Computed values

Compound  Space group  Method  Result  experimental value
C14H20Se4  P21/c, monoclinic  r2SCAN+rVV10  energy above the hull (EAH) 239 meV/atom; cohesion energy 4.28 eV per atom; ρ_calc 2.13 g cm⁻³  -
K3Y(BO3)2  Pnnm  r²SCAN  m*_DOS (electrons) 0.58 m₀; effective density of states at the conduction band edge at 300 K 1.1e+19 per cm³; energy separation to the next conduction band 0.83 eV; hole effective mass mp* 2.1 m₀; hole DOS effective mass 2.6 m₀; effective density of states at the valence band edge at 300 K 1.1e+20 per cm³  -
type-II clathrate Ge  -  r²SCAN  effective mass of electrons 0.20 m₀  Ge (phase not stated): electron mass 0.55 m_e (4 K, density-of-states)
Cm3Si2S8Br  C2/c, monoclinic  r²SCAN  formation enthalpy -1.63 eV per atom  -
La2IrPdAg  P4/nmm, tetragonal  r²SCAN  mean Bader basin volume V_Bader of La 22.2 Å^3; mean Bader basin volume V_Bader of Ir 31.2 Å^3; mean Bader basin volume V_Bader of Pd 25.5 Å^3; mean Bader basin volume V_Bader of Ag 19.9 Å^3  -
TlHgIBr2  P21/m, monoclinic  r2SCAN+rVV10 shifted to the HSE06 gap  refractive index n along [010] at λ = 589 nm 2.23; 589 nm index of refraction with vibration direction nearly normal to (001) 2.32; refractive index at 589 nm for light polarized at 4° to a 2.54  -
LaAgW2O8  P-1, triclinic  r²SCAN  W 5d PDOS per atom integrated over occupied states 3.1; DOS-weighted average of E − E_VBM over occupied W 5d states -5.49 eV; O 2p PDOS per atom integrated over occupied states 4.8; DOS-weighted average of E − E_VBM over occupied O 2p states -3.87 eV  -
YIr2Ge2  I4/mmm, tetragonal  r²SCAN  reflectivity at 450 nm 44 %; reflectivity at 550 nm 43 %; reflectivity at 633 nm 48 %; reflectivity at 650 nm 49 %  -